First-principles data

According to PBE+rVV10L, BiSbSnTe₄ (space group R3m) has a calculated Eg (direct) of 0.235 eV.

According to DFT-PBEsol, a neutral oxygen vacancy (V_O) (next to 3 Si) in O₈Si₃Sn (space group Cmmm) (24-atom cell) has a calculated largest gap near EF of 2.223 eV and a calculated E_gap (HOMO-LUMO) of 2.223 eV.